crystal, space group, method, ρ [g/cm^3], formation energy with respect to competing phases [meV per atom], atomization energy per atom [eV/atom]
YIF8, #119, r2SCAN+rVV10, 4.69, 169, 3.97